First-principles data

| formula | theory | remark | result |
|---|---|---|---|
| GaAs(110) on an AlInP$_{2}$(112) [zincblende (110)] substrate, coincidence cell 2 | r2SCAN+rVV10 | - | work of separation 1.84 J/m²; shortest distance across 2.36 Å; interface dipole 0.05 eV |
| AlP(100) on a ZnO(11-20) substrate | r2SCAN+rVV10 | - | work of separation 2.88 J/m²; shortest distance across 1.79 Å; interface dipole 1.72 eV |
| Bi(01-12) on a trigonal SiO$_{2}$(01-11) substrate | r2SCAN+rVV10 | this method failed a lab check: work of separation | work of separation 0.27 J/m² |
| P63/mmc Co(0001) on Fm-3m Mg2Sn(111) | r2SCAN+rVV10 | this method failed a lab check: work of separation | work of separation 1.85 J/m² |
| Mo$_{2}$B(101)–Fe(110) interface | r2SCAN+rVV10 | - | work of separation 4.86 J/m²; work of adhesion (at most twice the metal's surface energy) 4.86 J/m²; contact angle 45 degrees; spacing 1.71 Å |
| Bi$_{2}$O$_{3}$(010)–Pd(111) interface | r2SCAN+rVV10 | this method failed a lab check: a work of adhesion's change between two substrates | work of separation 1.03 J/m²; work of adhesion (at most twice the metal's surface energy) 1.03 J/m²; contact angle 117 degrees |
| ScAl$_{3}$(100) on a Cu$_{2}$ZnSiTe$_{4}$(001) substrate | r2SCAN+rVV10 | this method failed a lab check: work of separation | work of separation 1.42 J/m² |
| Sb$_{2}$Te(0001) on a GaS(0001) substrate | r2SCAN+rVV10 | this method failed a lab check: work of separation | work of separation 0.23 J/m² |
| RuAl(100) on a CrN(100) substrate | r2SCAN+rVV10 | this method failed a lab check: work of separation | work of separation 4.57 J/m² |
| V$_{3}$Ge(100) on a TiRu(100) substrate | r2SCAN+rVV10 | - | work of separation 4.73 J/m²; shortest distance across 2.37 Å; contact potential -0.11 eV |
| Pd-terminated PdCoO$_{2}$(0001)–Pd(111) interface | r2SCAN+rVV10 | - | work of separation 4.08 J/m²; work of adhesion (at most twice the metal's surface energy) 3.78 J/m²; contact angle 0 degrees; spacing 2.29 Å |
| BaMoO$_{3}$(100) on a BiTi$_{8}$O$_{7}$(010) substrate | r2SCAN+rVV10 | - | work of separation 1.73 J/m²; shortest distance across 1.95 Å; contact potential -0.07 eV |
| I4/mmm Ba4As2O(001) on R-3c CaCO3(10-14) | r2SCAN+rVV10 | - | work of separation 0.69 J/m²; shortest distance across 2.65 Å; interface dipole -0.50 eV |
| InGa$_{3}$N$_{4}$(010) [wurtzite (11-20)] on a Mg$_{2}$Si(111) substrate | r2SCAN+rVV10 | - | work of separation 1.67 J/m²; shortest distance across 2.02 Å; interface dipole 1.09 eV |
| Tl(0001) on PdCoO2(01−11) (delafossite structure) | r2SCAN+rVV10 | - | work of separation 1.64 J/m²; work of adhesion (at most twice the metal's surface energy) 0.94 J/m²; contact angle 0 degrees; spacing 1.40 Å |
| Pt3Sn(111) on InTaO4(010) (wolframite structure) | r2SCAN+rVV10 | this method failed a lab check: a work of adhesion's change between two substrates | work of separation 1.38 J/m²; work of adhesion (at most twice the metal's surface energy) 1.38 J/m²; contact angle 101 degrees |
| Cu$_{2}$GeS$_{3}$(010) on an InSb(110) substrate | r2SCAN+rVV10 | - | work of separation 0.54 J/m²; shortest distance across 2.51 Å; interface dipole 0.67 eV |
| ZrS$_{2}$(0001) on a SnO(001) substrate | r2SCAN+rVV10 | - | work of separation 0.25 J/m²; shortest distance across 3.63 Å; interface dipole 1.18 eV |
| ZnO(11-20) on a Lu$_{2}$WO$_{6}$(100) substrate | r2SCAN+rVV10 | - | work of separation 1.47 J/m²; shortest distance across 2.03 Å; interface dipole 1.16 eV |
| Xe(111) on a Ta$_{2}$O$_{5}$(100) substrate | r2SCAN+rVV10 | - | work of separation 0.20 J/m²; shortest distance across 3.42 Å; interface dipole -0.08 eV |
| K(111) on a hexagonal ZnS(0001)A [4H polytype] substrate | r2SCAN+rVV10 | this method failed a lab check: work of separation | work of separation 1.27 J/m² |
| tetragonal PbTiO$_{3}$(210) on a MgO(100) substrate | r2SCAN+rVV10 | - | work of separation 1.34 J/m²; shortest distance across 1.97 Å; interface dipole 0.77 eV |
| Ag(001) on YAlO3(100) (orthorhombic perovskite structure) | r2SCAN+rVV10 | this method failed a lab check: a work of adhesion's change between two substrates | work of separation 0.96 J/m²; work of adhesion (at most twice the metal's surface energy) 0.96 J/m²; contact angle 105 degrees |
| MgMoN$_{2}$(10-12) on a K$_{2}$MgH$_{4}$(001) substrate | r2SCAN+rVV10 | - | work of separation 0.36 J/m²; shortest distance across 2.93 Å; interface dipole 1.07 eV |
| Y$_{2}$SiO$_{5}$(001)–Rh(111) interface | r2SCAN+rVV10 | this method failed a lab check: a work of adhesion's change between two substrates | work of separation 1.20 J/m²; work of adhesion (at most twice the metal's surface energy) 1.20 J/m²; contact angle 123 degrees |
| Ca$_{2}$SnO$_{4}$(111) on a CuInS$_{2}$(101) substrate | r2SCAN+rVV10 | - | work of separation 1.17 J/m²; shortest distance across 2.16 Å; interface dipole -2.25 eV |
| ZrSi(210)–Na(110) interface | r2SCAN+rVV10 | - | work of separation 0.99 J/m²; work of adhesion (at most twice the metal's surface energy) 0.53 J/m²; contact angle 0 degrees; spacing 2.41 Å |
| BaAg$_{5}$(11-21) on a triclinic HfZrO$_{4}$(001) [baddeleyite (001)] substrate | r2SCAN+rVV10 | this method failed a lab check: work of separation | work of separation 0.98 J/m² |
| LiTaO$_{3}$(11-20) on a MgS(100) substrate | r2SCAN+rVV10 | - | work of separation 0.77 J/m²; shortest distance across 2.00 Å; interface dipole -0.63 eV |
| Au(111) on YF3(010) (β-YF3 structure) | r2SCAN+rVV10 | this method failed a lab check: a work of adhesion's change between two substrates | work of separation 0.38 J/m²; work of adhesion (at most twice the metal's surface energy) 0.38 J/m²; contact angle 134 degrees |
| P42/mnm MnF2(100) on Pmc21 ScAlN2(010) [wurtzite (10-10)] | r2SCAN+rVV10 | - | work of separation 2.50 J/m²; shortest distance across 2.06 Å; interface dipole 2.27 eV |
| TaAs$_{2}$(20-1) on a ScPt$_{3}$(110) substrate | r2SCAN+rVV10 | - | work of separation 3.15 J/m²; shortest distance across 2.31 Å; contact potential 0.56 eV |